First-principles data

formula & space group & system & functional & remark & result \\
\hline
H_i defect in amorphous Ga-Zn oxide, cation ratio Ga:Zn = 1:1 & - & EF at CBM, ½H2 as reference state, 162-atom structure no. 7 & DD-PBE0 & a learned potential made the glass; not checked against measurements & lowest defect formation energy over all sites, charge state +1 0.13 eV; E_form at the most stable site (q = -1, hydride only for q = -1) -0.50 eV; most-stable-site formation energy (charge -1, OH plus two adjacent trapped electrons) -0.10 eV \\
gas-phase dissociative electron attachment e⁻ + Mg(NMe2)2 → Mg(NMe2) + NMe2⁻ & - & - & ωB97M-V//ωB97X-D3(BJ) & not checked against measurements & thermochemical onset at 0 K 2.44 eV \\
zinc-blende aluminum monophosphide & F-43m & B on the P site (B_P) & DFT-HSE06 & - & nearest-neighbour B–Al distance, charge state 0 2.17 Å; displacement of B from the lattice site in charge state 0 0.09 Å; nearest-neighbour B–Al distance, charge state -1 2.11 Å; displacement of B from the lattice site in charge state -1 0.08 Å; nearest-neighbour B–Al distance, charge state -2 2.06 Å; displacement of B from the lattice site in charge state -2 0.02 Å \\
Si–N bond rupture upon H3PO4 attack on the silicon nitride model compound Si(NH2)3-N(SiH3)2 in aqueous media & - & 3 additional explicit water molecules, 1 M etchant, associative mechanism & r2SCAN-D4/SMD//B3LYP-D4 & this method missed its lab check; the change with temperature is unreliable; probably overstates the barrier, as another protonated group would leave first; ωB97M-V's Si-N barriers are far below those from measured etch rates & log10(k_Eyring/s⁻¹) per bond at 80 °C with 1 mol/L etchant 3.8; log10(k_Eyring/s⁻¹) per bond at 160 °C with 1 mol/L etchant 5.3 \\
a 5-layer stack of MoS2 in AbA BcB CaC BcB CbC stacking & - & sites lettered from the bottom, anions in capitals & HSE06 on r2SCAN+rVV10 geometries & not checked against measurements & computed band gap 1.5 eV \\
clean TiN(100) & - & reaction RuO4 → RuO3* + O* at a full inhibitor layer of N,N-dimethylaniline (bound by PhNMe2 → C8H10N* + ½ H2; 2.2 per nm²), less one molecule per cell,, cell footprint 1.78 nm² & rev-vdW-DF2//r2SCAN+rVV10 & not checked against measurements; from a constrained structure, not a true saddle; its electronic state is in doubt & transition-state energy relative to the separated reactants -7.18 eV; ΔE‡ shift of the TS level by the inhibitor (inhibited − uninhibited, best site on each) -1.56 eV \\
a-SiO2 (4.1 OH/nm²) & - & reaction [C4H10O2Si]H* + Ru(EtCp)2 → [C4H10O2Si]Ru(EtCp)* + EtCpH (Ru(EtCp)2 = bis(ethylcyclopentadienyl)ruthenium) at a full inhibitor layer of butyltrihydroxysilane (bound by Si(nBu)(OH)3 + H* → SiC4H11O2* + H2O; 2.8 per nm²), less one molecule per cell,, 1.45 nm² supercell, gas pressure 10 Pa & transition-state theory on optB88-vdW//r2SCAN+rVV10 & not checked against measurements; an unconfirmed saddle; one patch of a glass that a learned potential made; the product can fall back, so it assumes a further step that takes 1 s; the separated products may be too high; the slab has a lower form; with estimated vibrations & log10 of the site-normalised net rate (s⁻¹) at 150 °C, parallel reactions not considered -14.7; log10 of the site-normalised net rate (s⁻¹) at 250 °C, parallel reactions not considered -12.6; log10 of the site-normalised net rate (s⁻¹) at 350 °C, parallel reactions not considered -10.4 \\
bare Ru(0001) & - & bis(ethylcyclopentadienyl)ruthenium adsorbed on a full inhibitor layer of trimethylamine (bound by NMe3 → C3H8N* + ½ H2; 3.2 per nm²), less one molecule per cell,, 1.57 nm² cell & rev-vdW-DF2//r2SCAN+rVV10 & not checked against measurements & molecular adsorption energy, E(surface + molecule) − E(surface) − E(molecule) -0.82 eV \\
clean α-Al2O3(0001) & - & surface Al atom (bonded to 3 O, and to F of the adsorbate; 0.2 Å above the adsorbate-free surface's top heavy atom) beside intact adsorbed octafluorocyclobutane, surface coverage 0.73 nm⁻² & r2SCAN on r2SCAN+rVV10 geometries & - & ground-state q_Bader(Al) 2.47 e; net Bader charge of the core-ionized aluminum atom, core-hole charge included 2.95 e \\
Ni3Ti-type TiPt3 & - & relaxed using the r2SCAN functional & LAK + Boltzmann transport with a constant mean free path & the same calculation in r2SCAN missed its lab check & ordinary low-field Hall coefficient RH for B ∥ a at 295 K (negative for electrons) 7.47 ×10⁻¹⁰ m³/C; 295 K low-field ordinary Hall coefficient (B along c, electrons negative, holes positive) 96.5 ×10⁻¹⁰ m³/C; ordinary RH at 295 K (low-field limit, directional average, negative if electron-like) 37.1 ×10⁻¹⁰ m³/C \\
o-hafnium(IV) oxide & Pca21 & Hf-site vacancy (V_Hf), ground-state configuration in each charge state & DD-r2SCAN & a doubtful state; not checked against measurements & relaxation volume at charge -4, Fermi level at the top of the valence band 11.0 Å³; trace of the relaxation volume tensor for q = -4, EF at the CBM 3.8 Å³; strain derivative of the defect formation energy, dE_f/dε, for biaxial tension in the (001) plane, q = -4, EF at the VBM -172 meV/%; strain coefficient of the formation energy for uniaxial stress along [100], tension positive, charge state q = -4, EF = VBM 16 meV/% \\
Ta2O5 in the amorphous state & - & reaction Ta-O + H2 → Ta-H + H-O of one molecule with one Ta-O bond, transition state for attack at the Ta of one TaO6 unit, on a typical 2.05 Å bond whose leaving O is shared by 3 Ta at 108° and 124° to it & r2SCAN+rVV10 & a learned potential made the glass; reducing the cations instead may be far more favourable; the attacked bond doesn't fully break; a higher saddle may lie on the way & Ta···O separation of the attacked centre and the leaving atom 2.39 Å; r(Ta_attacked–H_mol) for the molecule's attacking atom 1.95 Å; distance between the attacking H of the molecule and the transferred H 1.07 Å; O(leaving)–H(transferred) distance 1.13 Å \\
amorphous InGaZnO4 & - & O atom (bonded to 2 Ga; to 2 Ga and 1 Zn without the defect; 1.84 Å from the defect) at interstitial H (charge +1; as a hydroxyl; nearest metals In at 2.5 Å, In at 2.7 Å, Ga at 2.7 Å, Ga at 2.9 Å and In at 3.1 Å) & DFT-r2SCAN & not checked against measurements; a learned potential made the glass; without the cell's charged background, about 0.2 eV higher per unit of positive charge; with the core hole its sign may differ & initial-state O 1s core-level binding energy shift relative to the O average in the defect-free film -0.18 eV; initial-state contribution to the O 1s binding energy shift, referenced to the same atom with no defect present -0.21 eV \\
monoclinic ZrO2 & P21/c & F on O's site next to interstitial H, charge 0, at a 3-fold site of O, C1 symmetry, local vibrational mode: the 3rd highest of 3 & RPBE at r2SCAN's lattice & - & harmonic mode frequency ω (72-site supercell, Brillouin zone sampled at one point) 931 cm^-1 \\
GaN & P63mc & Sb on Ga's site at the extrinsic stacking fault on (0001), charge 0 & PBEsol on r2SCAN geometries & not checked against measurements; a lower structure may be missing & segregation energy at the site closest to the fault plane (negative = bound) -0.022 eV; ΔE_seg (most favorable site near the fault, negative = segregation favored) -0.053 eV \\
H_i defect in amorphous In-Zn oxide, cation ratio In:Zn = 1:5 & - & realization no. 5 of the 150-atom cell & r2SCAN + transition-state theory & a learned potential made the glass; the activation energy is too high, to judge by measurements & Arrhenius Ea of defect diffusivity D, charge +1, 100–400 °C 1.15 eV; common logarithm of the pre-exponential diffusion constant D₀ in cm² s⁻¹, charge state +1, 100 to 400 °C -0.5 \\
hydrogen interstitial close to the amorphous Al2O3/amorphous InGaZn4O7 interface & - & z = 1.1 Å into a-Al2O3 (z = 0 at interface 1), nearest bonded atoms 1 O at q = +1, 1 Ga and 1 Zn at q = -1 & HISS & one site in one model; shallow levels aren't counted & stable charge q between the valence and conduction band edges of a-InGaZn4O7 1 e \\
second transition state in the aqueous cleavage of the Si-Si bond of SiH2(OH)-Si(SiH3)2GeH3 (a cluster model of SiGe) by HF & - & 3 further explicit waters, etchant at 1 mol/L, associative path; at this point: Si-Si breaks & B3LYP-D4/C-PCM & - & Si(central)–Si(leaving) bond length 3.418 Å; imaginary frequency magnitude 50 cm^-1 \\
amorphous In-Ga-Zn oxide (In:Ga:Zn = 3:1:1) & - & O atom (bonded to 3 In and 1 Ga; 3.29 Å from the defect) at interstitial H (charge +1; as a hydroxyl; nearest metals In at 2.6 Å, In at 2.7 Å, In at 2.8 Å, Ga at 2.8 Å and In at 3.0 Å) & HSE06 on r2SCAN geometries & such values missed their lab check; a learned potential made the glass & C_Q(¹⁷O) 2.66 MHz \\
reaction step from Al(CH3)3I* and MoO2I* to Al(CH3)2I* and MoO2(CH3)I* on the Mo(321) facet & - & - & RPBE//rev-vdW-DF2 & only an estimate, as no saddle converged; further bonds break past the saddle & Ea relative to separately adsorbed reactants 1.54 eV \\
one Ru atom on free-standing pristine monolayer InSe & - & where it lands, in a periodic sheet of 64 atoms & r2SCAN+rVV10 & the spin state depends on the k-mesh & E_HOMO vs. vacuum level on the side with the atom -4.22 eV; LUMO level, with the atom-side vacuum level as zero -4.06 eV \\
the reaction TaI5* + AlCl2* → TaI4* + AlCl2I* on Al-terminated Al3Ta(110) & - & - & harmonic transition-state theory on optB88-vdW//rev-vdW-DF2 & the same calculation in rev-vdW-DF2 missed its lab check on barriers; a lower minimum lies just before the saddle & log10 of the forward reaction rate per site in s⁻¹ at unit coverages and 200 °C 13.0; log10 of the forward reaction rate per site in s⁻¹ at unit coverages and 300 °C 13.1; log10 of the forward reaction rate per site in s⁻¹ at unit coverages and 400 °C 13.1 \\
O3 adsorbate on hydroxylated rutile SnO2(110) with surface densities of 4.7 nm⁻² terminal OH and 4.7 nm⁻² bridging OH & - & molecularly adsorbed at 0.78 per nm² & rev-vdW-DF2//r2SCAN+rVV10 & not checked against measurements; depends on the slab's thickness & energy of adsorption, negative when adsorption is favorable -0.23 eV \\
4H-carborundum & - & B on the Si site (B_Si), 4H polytype, charge 0, spin 1/2, on the hexagonal site of Si, about Cs symmetry, nucleus: Si with 4 C at 1.86 to 1.89 Å, 1.86 Å from the atom with the most spin & DFT-HSE06 & the isotropic part lacks core polarization & ²⁹Si A-tensor principal component of least magnitude 25.0 MHz; ²⁹Si A-tensor principal component of second-largest magnitude 25.2 MHz; largest-magnitude principal component of A(²⁹Si) 26.9 MHz \\
NH3 adsorbed on amorphous Si3N4 with 4.3 NH2 and 4.3 NH per nm² & - & coverage 0.86 per nm², intact & rev-vdW-DF2//r2SCAN+rVV10 & not checked against measurements; one small patch, and a learned potential made the glass; the surface is metastable, as it has a lower form & energy of adsorption, negative when adsorption is favorable -0.54 eV \\
ligand exchange between [SiO2(OH)2]²⁻ and C2H4O3 in water (yielding [SiO(C2H2O3)(OH)2]²⁻ + H2O) & - & ligand, in any protonation state: glycolate & ωB97M-V/C-PCM//B3LYP-D4 with no outer waters & not checked against measurements, and ωB97M-V/SMD's mean absolute error on binding constants is 8.1 log units & log K at 25 °C 18.8 \\
low-k organosilicate glass (SiCOH) with a 1:1 CH3:Si ratio (Si22C22O33H66 supercell) & - & reaction Si-O + H2O → Si-OH + H-O of one molecule with one Si-O bond, pre-reactive complex, one typical scissile bond (1.63 Å), attack at Si bearing 3 O and 1 C, leaving-group O attached to 2 Si, angle at O of 130° & r2SCAN+rVV10 & the glass is a bond-switching model & Si···O separation of the attacked centre and the leaving atom 1.64 Å; distance between the attacked Si and the O of the molecule 3.92 Å; O(molecule)–H(transferred) distance 0.97 Å; O(leaving)–H(transferred) distance 1.92 Å \\
amorphous In-Ga-Zn-O (In:Ga:Zn = 4:2:3) & - & Ga atom (bonded to 4 O at 1.81 to 1.90 Å), defect-free, melt-quenched sample 1 & LAK on r2SCAN geometries & such values missed their lab check; a learned potential made the glass; the sign means little, as η is near 1 & C_Q (e²qQ/h) of ⁷¹Ga -8.4 MHz \\
lanthanum disilicide (LaSi2) & I41/amd & La excess of 0.2 at.% & PBEsol + dilute-defect thermodynamics & the same calculation in r2SCAN missed its lab check on diffusion in compounds & in-plane (⟂ c) effective diffusion activation energy at 300 °C, Si vacancy mechanism, including formation and migration terms 0.31 eV; apparent basal-plane diffusion activation energy at 300 °C, La antisite–vacancy complex mechanism, formation plus migration 3.12 eV \\
dissociation of adsorbed SiH3I into SiH3* and I* on Si-terminated CoSi2(111) & - & - & harmonic transition-state theory on r2SCAN+rVV10//rev-vdW-DF2 & the same calculation in rev-vdW-DF2 missed its lab check on barriers & lg(k_fwd/s⁻¹) at 200 °C 6.5; lg(k_fwd/s⁻¹) at 300 °C 7.4; lg(k_fwd/s⁻¹) at 400 °C 8.1; 300 °C reverse rate constant per site at unit coverages, log10(k/s⁻¹) -5.0; log₁₀ of the surface reaction probability per collision from the gas phase at 300 °C -5.0 \\
the gas-phase dissociative ionization e⁻ + GeMe3(OMe) → GeMe3 + OCH3⁺ (rearranged) + 2 e⁻ & - & - & B2GP-PLYP-D3(BJ)//ωB97X-D3(BJ) & not checked against measurements & thermochemical onset at 0 K 11.23 eV \\
the gas-phase silylation Cu(iPr-amd) + Si2H6 → Cu(SiH3) + SiH3N(C(CH3)(NCH(CH3)2))(CH(CH3)2) & - & iPr-amd: N,N'-diisopropylacetamidinate & ωB97X-D3(BJ) & - & Cu–N bond distance (reacting bond, first reactant) 2.02 Å; Mayer bond order (MBO) of the reactive Cu–N bond in the first reactant 0.97; Hirshfeld charge of Cu in the first reactant 0.36 e; length of the Si-Si bond of the second reactant that undergoes reaction 2.33 Å; Mayer bond order (MBO) of the second reactant's reacting Si–Si bond 0.95; Hirshfeld stockholder charge on the Si atom where the second reactant reacts 0.2 e \\